r2SCAN+rVV10 gives Tl4O3 (#11) a nearest neighbours (Tl–O) of 2.23 Å.